hydroxylated α-Al2O3(0001), with 15.3 bridging OH per nm², reaction O-H* + SiHMe3 → O-SiMe3* + H2 (first ligand exchange), 1.37 nm² cell | HSE06-D3(BJ)//r2SCAN+rVV10 | theoretical gap between the highest occupied and lowest unoccupied levels of the unreacted thin slab (surface states included) 5.65 eV | highest occupied level of the slab relative to the vacuum level before the reaction -6.32 eV | E_LUMO − E_vac of the slab before reaction -0.67 eV | theoretical E_LUMO − E_HOMO of the thin slab in the TS configuration (surface states counted) 4.47 eV | theoretical band gap of the thin slab after the reaction step (surface states included, any gas-phase product removed) 5.06 eV | E_HOMO − E_vac of the slab after the reaction step with any gaseous product removed -5.77 eV
amorphous In-Ga oxide (In:Ga = 2:1), O atom (bonded to 3 In and 1 Ga; 2.98 Å from the defect) at an O vacancy (charge 0; the missing O was bonded to 1 In and 2 Ga; nearest metals In at 1.8 Å, Ga at 1.8 Å, Ga at 2.7 Å, Ga at 3.0 Å and In at 3.6 Å) | r²SCAN (remark: not checked against measurements; a learned potential made the glass; the structure isn't a minimum in HSE06; it may ionize in a larger cell; with the core hole its sign may differ) | initial-state O 1s core-level binding energy shift relative to the O average in the defect-free film 0.22 eV | O 1s binding energy shift without final-state effects, relative to the same atom in the absence of the defect -0.07 eV
diamond cubic Si, Te_Si-Zn_Si, ground-state configuration in each charge state | HSE | trap level Et − Ev (0/+1) 0.02 eV | pressure coefficient of ε(+1/0) − EV -6 meV/GPa | pressure coefficient of EC − ε(+1/0) -11 meV/GPa
gaseous BH(PH3), name: hydrido(phosphine)boron | binary-encounter-Bethe (BEB) theory on G0W0 levels//ωB97X-D3(BJ) (remark: not checked against measurements) | E(σ_max) for electron-impact ionization 58 eV
amorphous In-Ga oxide (In:Ga = 1:5), In atom (bonded to 6 O; 2.59 Å from the defect) at interstitial H (charge +1; as a hydroxyl; nearest metals Ga at 2.5 Å, In at 2.6 Å, Ga at 2.6 Å, Ga at 2.7 Å and In at 2.8 Å) | LAK on r2SCAN geometries (remark: such values missed their lab check, which had only other elements; a learned potential made the glass) | QCC C_Q for In-115 -275 MHz
BP in F-43m, in shear on (111) along [1-10], other stresses relaxed | RPBE (remark: not checked against measurements) | critical engineering shear strain at the stress peak 31.5 %
polar orthorhombic (Pca21) Hf0.5Zr0.5O2 with Sc on 12.5% of the cation sites and Mo on 6.25% of the cation sites, stress-free, one quasi-random Hf13Zr13Sc4Mo2O64 cell | r2SCAN+rVV10 (remark: not checked against measurements) | a-axis lattice parameter 5.254 angstrom | b lattice parameter 5.024 angstrom | lattice constant c 5.053 angstrom
interface model of monoclinic HfO₂(001) on a-SiO₂, Hf atom (bonded to 5 O at 1.90 to 2.19 Å; 2.1 Å from the defect's centre; 1.7 Å into the monoclinic HfO2 from the interface) at an O vacancy (charge 0; 3.5 Å into the monoclinic HfO2 from the interface) in a stack | HSE06 ΔSCF (remark: atoms' shifts narrowly missed their lab check; one small model of the interface; the frozen core made Hf's shifts 21% too large in test molecules) | Hf 4f core-level shift relative to the mean binding energy inside the defect-free monoclinic HfO₂ -1.16 eV
amorphous Ru30Ta45N25, melt-quenched | GGA-PBEsol (remark: a learned potential made the glass) | gravimetric density 13.8 g/cm3
amorphous oxide with a metal composition of In:Ga:Zn = 1:4:1, Ga atom (bonded to 4 O at 1.78 to 1.87 Å) (the lower in coupling of 2 such), defect-free, melt-quenched sample 5 | r²SCAN (remark: such values missed their lab check; a learned potential made the glass) | quadrupole interaction constant C_Q of the ⁷¹Ga nucleus -21.1 MHz | quadrupole asymmetry parameter η 0.59
amorphous InGaZnO₄ surface at a coverage of 6.9 OH per nm², In atom (in C5H8InO3; bonded to 3 O, and to 3 O of the surface) of the adsorbed product of the step O-In(acac)2* + H2O → O-In(OH)(acac)* + Hacac (earlier: In(acac)3 binds at O-H and loses acac as Hacac), surface concentration Γ = 0.86 nm⁻² | PBEsol ΔSCF on r2SCAN+rVV10 geometries (remark: not checked against measurements; one small patch, and a learned potential made the glass; the surface is metastable, as it has a lower form; the product may have lower forms) | core-level In 3d5/2 binding-energy shift (relative to In bonded to 6 O in gaseous In(acac)3) -0.65 eV
Al(CH3)Cl2 adsorbed on Al-terminated NiAl(100) | rev-vdW-DF2 | zero-point energy change on adsorption (ΔZPE) 0.01 eV | q_Bader(ads) -1.30 e | work function change upon adsorption at one adsorbate per 1.0 nm² 0.07 eV | highest harmonic wavenumber of the adsorbate 3014 cm-1